Computed values

We ran PBEsol on Ti2TaNb8 (C2/m, No. 12) and found that its compression modulus is 168 GPa.

We ran PBEsol+DMFT on the (111) surface of Co8N (Fm-3m, No. 225) (slab thickness = 12.3 Å) and found that its maximum dynamically screened moment of a d shell in the paramagnetic state is 1.543 μ_B, its highest instantaneous on-site magnetic moment of the d electrons is 1.863 μ_B and its mass enhancement m*/m is 2.688.

When RbVCl6 (C2/m, No. 12) is calculated with r2SCAN, the shortest interatomic distance is 2.232 Å.

When beta1-Cu3Al (Fm-3m, No. 225) is calculated with WC, the N(E) within ~0.4 eV of E_F is 0.263 states/eV per atom.

When Fe3Pt2Ni (C2/m) is calculated with HSE06, the N(E) within ~0.2 eV of E_F is 0.424 states/eV per atom, the spin polarization near the Fermi level is -39.54 % and the largest single-site spin moment (m_max) is 3.379 μ_B.

We ran HSE06 on the (11-20) surface of LiTl2GaF6 (P-3m1) (8.8 Å film) and found that its computed band-gap energy is 6.1 eV.

When Rh2PdPtO4 (P2/m, No. 10) is calculated with PBEsol+DMFT, the maximum dynamically screened moment of a d shell in the paramagnetic state is 0.157 μ_B, the highest instantaneous on-site magnetic moment of the d electrons is 1.030 μ_B and the mass enhancement m*/m is 1.182.

When Ag incorporated on the Pd sublattice (Ag_{Pd}) in Sc4Ru3Pd (P4/mmm, No. 123) (1 out of 4) is calculated with HSE06, the substitution energy is 1.5 eV.

When Au5Zn4Al (P4/mmm, No. 123) is calculated with HSE06, the computed band-gap energy is 0.0 eV.

When MgNi2Cu3 (R-3m) is calculated with EAM (force field) (remark: doubtful: it relaxed to a cell whose proportions differ from the given one's by over 8%), the compression modulus is 120 GPa.

When MgYPt2 (P4/mmm, No. 123) is calculated with r2SCAN (remark: doubtful: it relaxed to a cell whose proportions differ from the given one's by over 8%), the volume is 18 Å³/atom.

When neutral antisite Mo on the W sublattice (Mo_{W}) in WMo5N3 (P3m1, No. 156) (36-site supercell) is calculated with r2SCAN+SOC, the N(E) within ~0.4 eV of E_F is 0.552 states/eV per atom.

We ran GW (G₀W₀@r2SCAN) on BaCrO4 (barium chromate) (I41/amd, No. 141) and found that its computed band-gap energy is 5.3 eV. Measurements on BaCrO4 (Pnma) find a band gap of 2.6 eV.

When ordered La4SbTe2Se0.5S0.5 (C2/m, No. 12) is calculated with PET-MAD-S 1.6 (machine-learned potential), the compression modulus is 58 GPa.

We ran r2SCAN on Al3PAs2 (Imm2, No. 44) and found that its volume is 22 Å³/atom.

When Pb6S5Te (C2/m) is calculated with HLE16 (remark: doubtful), the m_h* (harmonic average over directions) is 0.238 m_0.